Computed values

| crystal | symmetry | theory | lowest ω_opt(Γ) (< 0 if imaginary) [1/cm] |
|---|---|---|---|
| Hf2W3Mn | R-3m | optPBE-vdW | 107.7 |
| tetragonal SrPt2GeAl | #119 | HSE06 | 91.92 |